Compound & Method & Shortest adatom–Pt bond length at the saddle point of the hop with the lowest activation energy [Å] & Adatom height at the transition state of the easiest hop, relative to the clean surface's outermost atom [Å] & Bader charge at the saddle point of the lowest-barrier hop [e] & Magnitude of the adatom's Hirshfeld magnetic moment (spin only) at the easiest hop's transition state [μ_B] \\
\hline
isolated Mo adatom on Pt(111) & r2SCAN+rVV10 & 2.33 & 1.62 & 1.02 & 1.15 \\